Calculated properties

1. TlBS2 (R-3m): r²SCAN+rVV10 G-modulus 14 GPa, Young's modulus of elasticity 37 GPa
2. AgAlTeS (I212121): TASK calculated TASK band gap indirectness (E_dir − Eg) 0.20 eV
3. SrErAl3SiO3N4 (P6_3mc), (11-20) surface: r²SCAN E_surf 1.85 J/m2
4. CaMg3Au2 (Pmc2_1): Meep, on r²SCAN wire-grid ER (365 nm) 17.4 dB, optical transmittance of the wire grid at a wavelength of 365 nm 67 %
5. ScTi2N2 (C2/m), spin-orbit: if heavy: r²SCAN line resistivity at 8 nm linewidth and 300 K (square cross-section, r2SCAN with any spin-orbit coupling correction) 62.9 μΩ·cm
6. CuAl5S8 (P-42m): r²SCAN mean atomic volume 20.4 A^3/atom
7. HfZrC (C2/m): r²SCAN mass density 9.27 g/cm^3, E_hull (compound itself excluded from the hull) 42 meV atom⁻¹, cohesive energy (E_coh) 7.30 eV per atom, DOS at EF 0.58 per eV per atom
8. KTaB2O6 (Pmn2_1): HSE formation energy from the elements -2.67 eV per atom
9. Mg3TeO6 (magnesium orthotellurate) (R-3): r²SCAN G-modulus 77 GPa, Young's modulus of elasticity 194 GPa
10. BaHf4N6 (Cmcm): r²SCAN+rVV10 formation energy from the elements -1.83 eV per atom
11. Fe6CoSi (R-3m): r²SCAN G-modulus 91 GPa, Young's modulus of elasticity 233 GPa
12. Ti5MnSb2 (I4/mcm): r²SCAN average interband ε2 from 800 to 2500 nm 32.9, volume-normalized absorption cross-section of a small spherical particle in water, averaged over λ = 700–1350 nm 5.0 μm² per μm³, volume-normalized absorption cross-section of a small spherical particle in water, averaged over λ = 400–700 nm 13.8 μm² per μm³